DFT results

BiSb3S4Br4 [P1] / r2SCAN+D3(BJ) / average bond length from Bi to its 5 closest atoms 2.810 Å